| formula | symmetry | system | functional | remark | result | expt. |
|---|---|---|---|---|---|---|
| LiIrPb2O6 | R3 | Mg substituting for Li, 1 in 4 | GGA-PBEsol | - | mean density of states in a window of roughly ±0.4 eV centred on EF 0.410 states/eV per atom | - |
| ordered CaZn0.5Cd0.5P | P2/m | - | r²SCAN | - | cell volume per atom 22.8 A^3/atom | - |
| Ti5Si3O | P63/mcm | neutral O vacancy, 36-atom cell, from the pure elements | HSE | doubtful: it includes the strain energy of another functional's geometry | energy of formation 4.68 eV | - |
| NaCl-type LuS | - | - | GGA-PBEsol | - | mean density of states in a window of roughly ±0.4 eV centred on EF 0.378 states/eV per atom | - |
| NaLi2AsO4 | Pmn21 | N substituting for O (site 2 of 3), 1 in 16 | r²SCAN | doubtful | calculated largest gap near EF 2.313 eV | - |
| CeRu4Sn6(001) | I-42m | t_film = 14.6 Å | HSE | - | calculated band-gap energy 0.00 eV | - |
| FeRuPd6Ni4 | C2/m | - | SevenNet-l3i5 (machine-learned potential) | - | ΔHf 0.03 eV per atom | - |
| TiMo11(010) | Cmmm | t_film = 19.9 Å | MACE-MPA-0 (machine-learned potential) | - | surface formation energy 2.84 J m-2 | - |
| ordered Mg2.5Zn0.5N2 | Pmmn | N-site Si (6-fold site), 1 out of 16 | r²SCAN | - | total spin magnetic moment of the cell 1 Bohr magnetons; maximum atom-resolved spin moment 0.221 Bohr magnetons | - |
| MoFe4Pt | F-43m | Mo-site Pb, 1 out of 4 | BEEF-vdW | doubtful | mean density of states in a window of roughly ±0.4 eV centred on EF 0.892 states/eV per atom; spin polarization around the Fermi energy -14.52 %; total spin magnetic moment of the cell 31.71 Bohr magnetons; maximum atom-resolved spin moment 2.171 Bohr magnetons | - |
| Na2BeGeAs2 | P3m1 | neutral Ge self-interstitial, 54-atom supercell, referenced to the pure elements | r²SCAN | - | energy of formation 2.79 eV | - |
| LiFeSiO4 | Pc | Li-site Ni, 1 out of 4 | r²SCAN | - | total spin magnetic moment of the cell 21 Bohr magnetons; maximum atom-resolved spin moment 3.884 Bohr magnetons | - |
| alpha-MoGe2 | - | - | TPSS | - | calculated band-gap energy 0.00 eV | MoGe2 (phase not stated): band gap = 0 eV (metallic, no gap) |
| ScCoC2(100) | P4/nmm | t_film = 15.0 Å | HSE | doubtful: it includes the strain energy of another functional's geometry | surface formation energy 2.33 J m-2 | - |
| Y4Sb3Bi | I4/mmm | - | GGA-PBEsol | - | calculated band-gap energy 0.00 eV | - |
| PdNiAu2Sn6(010) | P21/c | t_film = 12.8 Å | r²SCAN | - | surface formation energy 0.62 J m-2 | - |